LaIrGeO in P4/nmm | r2SCAN, intrinsic part, bands filled at 300 K | σ_SH (r2SCAN): 62 ħ/e S/cm | σ_SH (r2SCAN, spin ∥ spin current): 78 ħ/e S/cm